interstitial H near the interface of Al2O3 on cation-terminated In0.5Ga0.5As(001), 0.4 Å into the amorphous Al2O3 from interface 1, the upper cation-terminated (001) face of In0.5Ga0.5As against Al2O3, bonded to 1 O at charge +1, bonded to 1 In at charge -1 by r2SCAN meta-GGA (remark: one site in one model; one charge is only metastable; includes a wider rearrangement of the stack; the H stays a proton, with its electrons on the stack's own atoms; not converged with the cell's size; a charge may be bound only by the small cell; the same calculation in HSE06 missed its lab check) => (0/-1) charge transition level above the VBM of In0.5Ga0.5As 0.53 eV